Simulation summary

Compound  Case  Functional  Remark  ¹⁷O quadrupolar coupling constant C_Q [MHz]  Electric field gradient asymmetry parameter
melt-quenched amorphous InGaZnO4 (quench rate 3 K/ps)  O atom (bonded to 2 In, 1 Ga and 1 Zn; 2.56 Å from the defect) at interstitial H (charge -1; as H on metal; nearest metals Ga at 1.7 Å, Zn at 1.8 Å, Ga at 2.5 Å, In at 2.9 Å and In at 3.2 Å)  r2SCAN meta-GGA  such values missed their lab check; a learned potential made the glass; usually not the lowest form at this charge  -1.04  0.44